Compound; Symmetry; Case; Theory; Remark; Result; lab value
tin telluride (SnTe); #194; -; LDA; -; E_form -0.2 eV atom⁻¹; SnTe (Fm-3m): formation enthalpy -60.7 kJ/mol (298 K)
In2CS; P-4m2; -; AFQMC; -; cohesive energy (E_coh) 3.873 eV atom⁻¹; -
Ti-Ni-Al compound TiNi2Al; #123; -; PBEsol+DMFT; -; "long-time d-shell moment in the paramagnet (maximum over sites) 0.148 μ_B; max. instantaneous d moment 1.613 μ_B; quasiparticle mass enhancement factor m*/mb 1.265"; -
C38H22; #14; at 1 GPa; DD-r2SCANH; -; theoretical electronic band gap 2.2 eV; -
aluminum antimonide (AlSb); #63; -; HSE06; -; "density of electronic states g(E) within roughly 0.2 eV on either side of the Fermi level 0.288 states/eV per atom; ⟨vF⟩ 8.877 10⁵ m/s"; -
Co; #225; -; PBEsol; -; Debye temperature from elastic wave velocities 533.1 K; Debye temperature 410 K (cubic)
Sc4SiGe3; #8; -; PBEsol; -; V/N 18 Å³ per atom; -
Zr4Ti2BSb2; #38; -; r²SCAN; -; V/N 19 Å³ per atom; -
rhombohedral perovskite KNbO3; -; -; r²SCAN; doubtful; hole effective mass (harmonic mean over directions) 1.688 m_0; -
CdGa4Sb4S; #160; +0.8% uniaxial strain along [11-20]; r²SCAN; -; theoretical electronic band gap 0.3 eV; -
Sc6Bi2SbTe3; C2/m; -3% biaxial strain in the (001) plane; r²SCAN; -; "density of electronic states g(E) within roughly 0.4 eV on either side of the Fermi level 0.534 states/eV per atom; E_strained − E_unstrained 14.92 meV atom⁻¹; average in-plane normal stress (+ tensile, − compressive) -3.102 GPa"; -
GaSc2InN4; P2/m; -; PBEsol; -; average distance from the Ga site to its 6 nearest neighbors 2.210 Å; -
Hf5S2Se6Te2; #156; -; rev-vdW-DF2; -; V/N 25 Å³ per atom; -
Pd6TeSe7; #8; -; HSEsol; -; density of electronic states g(E) within roughly 0.4 eV on either side of the Fermi level 0.316 states/eV per atom; -
Cd2Zn2Se3Te; #5; -; PBE0; -; theoretical smallest direct gap 2.405 eV; -
calcium manganese oxide (CaMn7O12); #204; -; PBEsol; not the ground state; "lattice constant a 7.316 Å; ρ 5.229 g/cm3; mean nearest-neighbor separation 1.958 Å"; -
Nb-Ta-Au compound Nb2TaAu2; #139; on the lattice of Nb2VAu2; r²SCAN; -; "density of electronic states g(E) within roughly 0.2 eV on either side of the Fermi level 0.638 states/eV per atom; Hill shear modulus 78.28 GPa; E_Hill 211.9 GPa; second-order elastic constant C11 316.1 GPa; second-order elastic constant C12 227.8 GPa; second-order elastic constant C13 190.4 GPa"; -
SrO6Br2; #15; -; AM05; -; E_form -0.8 eV atom⁻¹; -
Mo4HfSiN2; #187; -; SevenNet-0 (machine-learned potential); -; E_form -0.4 eV atom⁻¹; -
Cd2Be4Se3Te3; P3m1; -; HSE06; -; E_form -0.6 eV atom⁻¹; -
rubidium aluminum bismuth hydride (RbAlBiH); #160; -; PET-OMAD-S (machine-learned potential); -; "Hill shear modulus 12.40 GPa; E_Hill 31.50 GPa; second-order elastic constant C11 49.68 GPa; second-order elastic constant C12 22.78 GPa; second-order elastic constant C13 7.44 GPa; second-order elastic constant C33 37.37 GPa"; -
cadmium zinc oxide (CdZn3O4); #166; -1% biaxial strain in the (0001) plane; PBEsol; -; "median optical transition energy 6.467 eV; E_strained − E_unstrained 1.993 meV atom⁻¹; average in-plane normal stress (+ tensile, − compressive) -2.845 GPa"; -
In6P4AsSb; #156; -; PET-MAD-S 1.6 (machine-learned potential); -; E_form -0.3 eV atom⁻¹; -
hafnium chromium nitride (Hf4CrN4); #87; -; HSE06; -; total magnetic moment per atom 0.2 μB/atom; -
Mo3Ru2Ni; P-6m2; -; PBEsol; -; minimum optical phonon frequency ω_min at the Γ point (imaginary modes negative) 68.95 cm^-1; -
Bi3AsS2Te4; #160; on the lattice of Bi3SbS2Te4; r2SCAN+D3(BJ); -; me* 0.22 m_0; -
Ag-Cu-Ni-Sn compound Ag4CuNiSn2; #6; -1% uniaxial strain along [100]; r²SCAN; -; density of electronic states g(E) within roughly 0.2 eV on either side of the Fermi level 0.342 states/eV per atom; -
barium platinum germanide (BaPtGe); #198; -3% biaxial strain in the (001) plane, other dimensions held; PET-OMat-S (machine-learned potential); -; "E_strained − E_unstrained 21.71 meV atom⁻¹; average in-plane normal stress (+ tensile, − compressive) -4.381 GPa"; -
Sr-Pd-Ga compound Sr2PdGa3; #187; -; PET-MAD-S 1.6 (machine-learned potential); -; minimum optical phonon frequency ω_min at the Γ point (imaginary modes negative) 60.77 cm^-1; -
Ca-Ga-Bi compound CaGa2Bi2; #194; -; MACE-MPA-0 (machine-learned potential); -; "Hill shear modulus 16.90 GPa; E_Hill 43.91 GPa; second-order elastic constant C11 62.22 GPa; second-order elastic constant C12 27.02 GPa; second-order elastic constant C13 25.61 GPa; second-order elastic constant C33 49.70 GPa"; -
scandium nitride (Sc2N); #186; -; PBEsol; -; density of electronic states g(E) within roughly 0.2 eV on either side of the Fermi level 0.811 states/eV per atom; -
tin vanadium molybdenum telluride (Sn2VMo2Te10); #164; -; r2SCAN+SOC; -; theoretical electronic band gap 0.0 eV; -